Computed values

Formula, Space group, System, Theory, Remark, Result, observed
ordered W0.25Mo0.75Te2, "Imm2, no. 44", under 4.5 GPa pressure, r²SCAN, -, directionally averaged hole effective mass (harmonic mean) 1.247 m₀, -
niobium titanium nitride NbTiN2, "R3m, no. 160", -, GGA-PBEsol, -, atomic volume 12 A^3/atom, -
CaTaCo5Ni5, Cmm2, -, MACE-MPA-0 (machine-learned potential), -, enthalpy of formation 0.1 eV/atom, -
ruthenium cobalt silicide RuCo2Si6, "P-3m1, no. 164", +2% isotropic strain within the (11-20) plane, GGA-PBEsol, -, relative change in the (11-20) interplanar spacing -2.212 %, -
frankdicksonite (BaF2), -, -, PBEsol0, -, calculated bandgap 9.3 eV, band gap = 11.0 eV (cubic fluorite)
iron antimonide FeSb2, "I4/mcm, no. 140", uniaxially strained by +0.5% along [001], GGA-PBEsol, -, net magnetic moment μ 0.0 μB/atom, -
silver thallium chromium oxide AgTlCrO3, "Pnma, no. 62", -, PBE+U, -, largest local spin magnetic moment μ_spin 2.890 Bohr magnetons, -
ordered Ga0.5Al1.5O3, "Cm, no. 8", -, GGA-PBEsol, -, CBM effective mass 0.36 m₀, -
BaSrTbTaO6, "F-43m, no. 216", -, GGA-PBE, -, enthalpy of formation -3.1 eV/atom, -
GeSSe, -, "two-dimensional crystal, keeping the SnSSe lattice", GGA-PBE, -, mean distance to the closest neighbouring atom 2.547 Å; thickness between the outermost atoms 2.979 Å; mean distance between the germanium site and the 6 closest atoms 2.586 Å, -
cubic pyrochlore Cd2Re2O7, -, -, GGA-PBE, -, D(E) averaged from about 0.4 eV below to about 0.4 eV above EF 0.558 states/eV per atom; spin polarization around the Fermi energy -5.10 %; largest local spin magnetic moment μ_spin 0.541 Bohr magnetons, -
strontium lead niobium oxide SrPbNb2O6, "P4/mmm, no. 123", -, SCAN, -, enthalpy of formation -2.6 eV/atom, -
IrCoGeSi, "P2_1, no. 4", uniaxially strained by -2% along [001], r²SCAN, -, length of lattice vector a 4.615 Å; b-axis length 4.762 Å; lattice parameter c 4.662 Å; theoretical density 11.41 g/cm3; mean distance to the closest neighbouring atom 2.327 Å; minimum distance from Si to its nearest neighbors 2.290 Å, -
2H-Au, -, -, EAM (force field), without LO-TO splitting, highest phonon wavenumber at q = 0 (without LO–TO splitting) 114 cm^-1, -
rock-salt VH, Fm-3m, -, AM05, -, atomic volume 7 A^3/atom, -
GaBAsSb, "P3m1, no. 156", -, SevenNet-l3i5 (machine-learned potential), doubtful: the cell is unstable against strain in DFT, B0 60 GPa, -
rock-salt ZnO, Fm-3m, -1% biaxial strain in the (110) plane, SevenNet-l3i5 (machine-learned potential), -, strain energy per atom 1.735 meV atom⁻¹; average in-plane stress (σxx + σyy)/2 (tensile > 0) -2.709 GPa, -
MgZnSn2O6, R3, at 2 GPa, GGA-PBEsol, -, directionally averaged hole effective mass (harmonic mean) 1.976 m₀, -
ordered SnS0.5Te0.5, -, "two-dimensional crystal, +1% equibiaxial in-plane strain", GGA-PBE, -, ionisation energy 4.2 eV, -
PbCdSb4O12, P-31m, -, HSE06@PBE, -, calculated bandgap 3.0 eV, -
ordered W0.5Mo0.5S1.5Te0.5, "P3m1, no. 156", -, r2SCAN+rVV10, -, calculated bandgap 0.3 eV, -
hcp Pd, P63/mmc, -, GGA-PBEsol, -, minimum optical phonon frequency ω_min at the Γ point (imaginary modes negative) 72.52 cm^-1, -
ordered Sn0.75Si0.25Se2, "Immm, no. 71", -, MACE-MPA-0 (machine-learned potential), -, enthalpy of formation -0.1 eV/atom, -
vanadium nitride V2N, "P-3m1, no. 164", keeping the Ta2N lattice, r²SCAN, -, D(E) averaged from about 0.2 eV below to about 0.2 eV above EF 0.638 states/eV per atom; average Fermi velocity 3.104 10⁵ m/s, -
ordered In0.5Al0.5As0.25Sb0.75, "Pmm2, no. 25", -, PBEsol+D3(BJ), -, calculated minimum vertical band gap 0.267 eV, -
HfPb5C3Ge3, "P3m1, no. 156", under 4 GPa pressure, PET-OMAD-S (machine-learned potential), -, atomic volume 21 A^3/atom, -
platinum nickel silicide Pt3Ni5Si4, "P3m1, no. 156", +2.25% isotropic strain within the (10-10) plane, rSCAN, -, D(E) averaged from about 0.4 eV below to about 0.4 eV above EF 0.386 states/eV per atom, -
Hg2SeTe, P3m1, -, PBE+D3(BJ), doubtful, isotropic shear modulus μ (Hill approximation) 10.52 GPa; Young's modulus E in the Hill approximation 29.56 GPa; C33 79.75 GPa; C44 10.71 GPa; transverse acoustic velocity vT in polycrystalline form 1.166 km s⁻¹; θD from elastic constants 123.1 K, -
copper tin oxide CuSn3O4, "P4/mmm, no. 123", keeping the CdSn3O4 lattice, GGA-PBEsol, -, D(E) averaged from about 0.2 eV below to about 0.2 eV above EF 0.524 states/eV per atom; largest local spin magnetic moment μ_spin 0.001 Bohr magnetons, -
ordered Hg0.25Zn0.75S0.75Se0.25, "P3m1, no. 156", -, MACE-MPA-0 (machine-learned potential), without LO-TO splitting, highest phonon wavenumber at q = 0 (without LO–TO splitting) 309 cm^-1, -
Hg4SSe2Te, Pm, -, PET-OMat-S (machine-learned potential), -, enthalpy of formation -0.2 eV/atom, -
Ta3Se2S4, -, "two-dimensional crystal, keeping the Mo3Se2S4 lattice", GGA-PBEsol, -, work function φ 5.6 eV, -